We ran RPBE on rescaled r²SCAN geometries on a freestanding (100) thin film (t = 1.24 nm) of cubic cobalt disilicide (space group Fm-3m, cubic) (conduction along [001] at 300 K, 9 layers of atoms, each face ending in silicon) (remark: not checked against measurements) and found that its ballistic-limit G/W is 14.9 G₀/nm, its specific ballistic conductance Gb/A is 0.916 ×10¹⁵ S/m², its Sharvin conductance per unit area relative to the bulk value is 1.16 and its σ/σ_bulk (same constant τ) is 0.943. When a free-standing 0.61 nm thick (100) film of Al3Sc (space group Pm-3m) (3 atomic layers, both faces Al-terminated, with 6 O atoms/nm² adsorbed in an ordered layer on the top face, 300 K, current along [010]) is calculated with RPBE on rescaled r²SCAN geometries (remark: not checked against measurements), the Sharvin conductance per unit width with EF shifted by -0.2 eV is 5.02 G₀/nm, the Sharvin conductance per unit width with EF shifted by -0.1 eV is 5.25 G₀/nm, the Sharvin conductance per unit width with EF shifted by +0.1 eV is 3.77 G₀/nm and the Sharvin conductance per unit width with EF shifted by +0.2 eV is 4.06 G₀/nm. We ran PBEsol on rescaled r²SCAN geometries on a free-standing 0.64 nm thick (110) film of IrAl (space group Pm-3m) (3 atomic layers, with 7.9 N atoms/nm² adsorbed in an ordered layer on the top face, 300 K, current along [1-10]) (remark: not checked against measurements) and found that its Sharvin conductance per unit width with EF shifted by -0.2 eV is 6.13 G₀/nm, its Sharvin conductance per unit width with EF shifted by -0.1 eV is 5.94 G₀/nm, its Sharvin conductance per unit width with EF shifted by +0.1 eV is 4.64 G₀/nm and its Sharvin conductance per unit width with EF shifted by +0.2 eV is 3.86 G₀/nm. We ran DFT (r2SCAN) on a freestanding (001) thin film (t = 1.18 nm) of tetragonal niobium arsenide (space group I41md, tetragonal) (8 atomic layers thick, inequivalent surfaces, Nb-terminated top covered by an ordered nitrogen overlayer at 8.3 atoms nm⁻², T = 300 K, current ∥ the more conductive in-plane ⟨100⟩ axis) (remark: not checked against measurements) and found that its Sharvin conductance per unit width with EF shifted by -0.2 eV is 7.31 G₀/nm, its Sharvin conductance per unit width with EF shifted by -0.1 eV is 7.58 G₀/nm, its Sharvin conductance per unit width with EF shifted by +0.1 eV is 4.88 G₀/nm and its Sharvin conductance per unit width with EF shifted by +0.2 eV is 4.61 G₀/nm. When a freestanding (10-10) thin film (t = 3.08 nm) of hexagonal molybdenum phosphide (space group P-6m2, hexagonal) (thickness: 22 atomic layers, surfaces: nonequivalent, top termination: P, temperature: 300 K, current direction: [1-210]) is calculated with RPBE on rescaled r²SCAN geometries (remark: not checked against measurements), the Sharvin conductance per unit width with EF shifted by -0.2 eV is 23.5 G₀/nm, the Sharvin conductance per unit width with EF shifted by -0.1 eV is 21.8 G₀/nm, the Sharvin conductance per unit width with EF shifted by +0.1 eV is 21.5 G₀/nm and the Sharvin conductance per unit width with EF shifted by +0.2 eV is 21.6 G₀/nm. We ran DFT (r2SCAN) on a freestanding (100) thin film (t = 1.04 nm) of cubic ruthenium aluminide (space group Pm-3m, cubic) (thickness 7 atomic layers, two Al-terminated surfaces, plus an ordered top-side N adlayer, areal density 5.6 at./nm², T = 300 K, I ∥ [011]) (remark: not checked against measurements) and found that its ballistic-limit G/W is 7.37 G₀/nm, its specific ballistic conductance Gb/A is 0.547 ×10¹⁵ S/m², its Sharvin conductance per unit area relative to the bulk value is 0.402, its σ/σ_bulk (same constant τ) is 0.442 and its ballistic conductance ratio G/G_clean (same crystallographic direction) is 0.735. When a freestanding (0001) thin film (t = 0.64 nm) of hexagonal ruthenium (space group P63/mmc, hexagonal) (3-layer slab at 300 K, current in the [11-20] direction) is calculated with RPBE on rescaled r²SCAN geometries (remark: not checked against measurements), the ballistic-limit G/W is 13.4 G₀/nm, the specific ballistic conductance Gb/A is 1.61 ×10¹⁵ S/m², the Sharvin conductance per unit area relative to the bulk value is 1.12 and the σ/σ_bulk (same constant τ) is 0.959. We ran PBEsol on rescaled r²SCAN geometries on a freestanding (110) thin film (t = 3.06 nm) of cubic gold (space group Fm-3m, cubic) (21-layer slab at 300 K, current in the [1-10] direction) (remark: not checked against measurements) and found that its ballistic-limit G/W is 36.0 G₀/nm, its specific ballistic conductance Gb/A is 0.921 ×10¹⁵ S/m², its Sharvin conductance per unit area relative to the bulk value is 1.00 and its σ/σ_bulk (same constant τ) is 0.923. When a freestanding (010) thin film (t = 0.91 nm) of orthorhombic titanium monosilicide (space group Pnma, orthorhombic) (5-layer slab at 300 K, current in the [001] direction) is calculated with RPBE on rescaled r²SCAN geometries (remark: not checked against measurements; very sensitive to the Fermi level), the ballistic-limit G/W is 2.00 G₀/nm, the specific ballistic conductance Gb/A is 0.169 ×10¹⁵ S/m², the Sharvin conductance per unit area relative to the bulk value is 0.719 and the σ/σ_bulk (same constant τ) is 0.381. When a free-standing 1.84 nm thick (100) film of CoAl (space group Pm-3m) (13 atomic layers, both faces Al-terminated, 300 K, current along [010]) is calculated with RPBE on rescaled PBEsol geometries (remark: not checked against measurements), the ballistic-limit G/W is 12.6 G₀/nm, the specific ballistic conductance Gb/A is 0.523 ×10¹⁵ S/m², the Sharvin conductance per unit area relative to the bulk value is 1.12, the σ/σ_bulk (same constant τ) is 1.18 and the majority-spin ballistic conductance fraction G_maj/(G_maj + G_min) is 73 %. We ran RPBE on rescaled r²SCAN geometries on a free-standing 1.1 nm thick (100) film of CoSi (space group P213) (20 atomic layers, both faces Co/Si-terminated and cut 0.87 Å above the next Co/Si layer, 300 K, current along the more conductive in-plane <100> axis) (remark: not checked against measurements; functionals differ widely on its moments) and found that its ballistic-limit G/W is 4.17 G₀/nm, its specific ballistic conductance Gb/A is 0.290 ×10¹⁵ S/m², its Sharvin conductance per unit area relative to the bulk value is 3.85, its σ/σ_bulk (same constant τ) is 3.38 and its majority-spin ballistic conductance fraction G_maj/(G_maj + G_min) is 61 %. When a free-standing 1.16 nm thick (100) film of TaP (space group I41md) (7 atomic layers, 300 K, current along [010]) is calculated with PBEsol on rescaled r²SCAN geometries (remark: not checked against measurements), the ballistic-limit G/W is 4.07 G₀/nm, the specific ballistic conductance Gb/A is 0.273 ×10¹⁵ S/m², the Sharvin conductance per unit area relative to the bulk value is 5.35, the σ/σ_bulk (same constant τ) is 2.88 and the majority-spin ballistic conductance fraction G_maj/(G_maj + G_min) is 51 %. When a freestanding (111) thin film (t = 0.66 nm) of cubic zirconium nitride (space group Fm-3m, cubic) (conduction along [10-1] at 300 K, 5 layers of atoms, each face ending in zirconium) is calculated with DFT (r2SCAN) (remark: not checked against measurements; magnetic here, unlike the bulk, perhaps spuriously), the Sharvin conductance per unit width with EF shifted by -0.2 eV is 4.57 G₀/nm, the Sharvin conductance per unit width with EF shifted by -0.1 eV is 5.58 G₀/nm, the Sharvin conductance per unit width with EF shifted by +0.1 eV is 3.48 G₀/nm and the Sharvin conductance per unit width with EF shifted by +0.2 eV is 3.70 G₀/nm. When a freestanding (100) thin film (t = 1.75 nm) of cubic tungsten (space group Im-3m, cubic) (11-layer slab at 300 K, current in the [011] direction) is calculated with PBEsol + non-self-consistent spin-orbit coupling on rescaled r²SCAN geometries (remark: not checked against measurements), the ballistic-limit G/W is 11.7 G₀/nm, the specific ballistic conductance Gb/A is 0.522 ×10¹⁵ S/m², the Sharvin conductance per unit area relative to the bulk value is 0.634 and the σ/σ_bulk (same constant τ) is 0.313. When a freestanding (110) thin film (t = 0.76 nm) of cubic nickel disilicide (space group Fm-3m, cubic) (4-layer slab at 300 K, current in the [1-10] direction) is calculated with DFT (r2SCAN) (remark: not checked against measurements), the ballistic-limit G/W is 4.35 G₀/nm, the specific ballistic conductance Gb/A is 0.443 ×10¹⁵ S/m², the Sharvin conductance per unit area relative to the bulk value is 0.803 and the σ/σ_bulk (same constant τ) is 0.864. We ran PBEsol + non-self-consistent spin-orbit coupling on rescaled r²SCAN geometries on a freestanding (100) thin film (t = 0.44 nm) of cubic ruthenium monosilicide (space group Pm-3m, cubic) (conduction along [010] at 300 K, 3 layers of atoms, each face ending in silicon) (remark: not checked against measurements) and found that its ballistic-limit G/W is 5.12 G₀/nm, its specific ballistic conductance Gb/A is 0.908 ×10¹⁵ S/m², its Sharvin conductance per unit area relative to the bulk value is 2.07 and its σ/σ_bulk (same constant τ) is 1.27.